Computed values

formula; space group; method; lowest ω_opt(Γ) (< 0 if imaginary) [1/cm]; average high-frequency dielectric constant; orientationally averaged refractive index in the long-wavelength limit
In4SiO8; C2/m, no. 12; r2SCAN; -285.0; 3.990; 1.998